We ran HSE06+D3 on SbSe2 (space group P-1) and found that its calculated VBM–CBM gap is 1.30 eV. We ran r²SCAN on a neutral Ta vacancy (VTa) in TaWSi$_{4}$ (space group C2/m) (calculated in a cell of 36 atoms) and found that its N(E) within ~0.4 eV of E$_{F}$ is 0.279 states/eV per atom. We ran PBEsol on CrGe$_{2}$ (space group Pnma) and found that its calculated VBM–CBM gap is 0.00 eV. When cobalt chromate (space group Cmcm) is calculated with WC (remark: doubtful: it includes the strain energy of another functional's geometry), the formation energy per atom is -1.47 eV per atom. When the (010) face of TiNb$_{2}$Mo$_{3}$ (space group Cmm2) (d$_{slab}$ = 9.0 Å) is calculated with r²SCAN, the N(E) within ~0.2 eV of E$_{F}$ is 1.138 states/eV per atom. When neutral Ge on the Sn site (GeSn) (site 2 of 2) in Sn$_{3}$Ge$_{2}$Se$_{10}$ (space group P$\bar{1}$) (supercell size: 30 atoms, reference: pure elements) is calculated with HSE06+D3(BJ) (remark: doubtful: it includes the strain energy of another functional's geometry), the formation energy is 1.01 eV. When a sheet of TaOI$_{2}$ (space group C2/m) (thickness of 2 layers) is calculated with HSE06+D3, the electron band mass is 0.60 m_0. When a neutral interstitial Li atom (Li$_{\mathrm{i}}$) in KInO$_{2}$ (space group R$\bar{3}$m) (calculated in a cell of 28 atoms) is calculated with r²SCAN, the largest displacement magnitude among host-lattice atoms is 0.346 angstrom.